Compound	Space group	System	Method	Remark	ΔEf [eV atom⁻¹]	expt.
Sr0.333Ca2.667SiO	Pnma	random alloy	r2SCAN+rVV10	The cell didn't keep the structure that is given, since the atoms of one kind of site moved 0.18 Å together, so its values are those of a distorted form	-1.65	-
C2 Cl1 La2	C2/c, monoclinic	-	r2SCAN	-	-1.16	-
Ga0.5Fe0.5N	F-43m	random alloy	r2SCAN	-	-0.33	-
Sr3V1.5P0.5O8	R-3m, rhombohedral	random mixed crystal	r2SCAN	-	-3.13	-
BaAuAs	P63/mmc	-	r2SCAN+rVV10	-	-1.08	-
GaxAl1−xAs (x = 0.255)	F-43m, cubic	random mixed crystal	r2SCAN	-	-0.58	-
Ca2YTaO6 (calcium yttrium tantalum oxide)	P21/c, monoclinic	-	r2SCAN	-	-3.47	-
Mg2Ge0.943C0.057	Fm-3m, cubic	random mixed crystal	r2SCAN	-	-0.30	-
Gd0.25Bi0.75VO4	I41/amd	random alloy	r2SCAN	-	-2.40	-
SrRuSbO6	P-31m, trigonal	random mixed crystal	r2SCAN	-	-1.86	-
(MgxPd1−x)2Si (x = 0.738)	Fm-3m, cubic	random mixed crystal	r2SCAN	The cell didn't keep the structure that is given, since its atoms moved up to 1.1 Å from their sites, so its values are those of a distorted form	-0.22	-
CuCr2O4 (copper chromium oxide)	I41/amd, tetragonal	-	r2SCAN	-	-1.95	formation enthalpy -1293 kJ/mol (298 K)